DFT results

compound	space group	system	functional	result
tetragonal MgHf$_{4}$N$_{5}$	#87	-	r²SCAN	net spin moment 0.00 Bohr magnetons per atom
orthorhombic GdO(NO$_{3}$)	#67	-	r2SCAN+rVV10	atomic volume 13.1 Å^3/atom
Co3Al2B2	Cmmm	(061) surface	r2SCAN+rVV10	WF 4.87 eV
BiInTe2	R3m	-	r2SCAN+rVV10	E$_{form}$ -0.24 eV atom⁻¹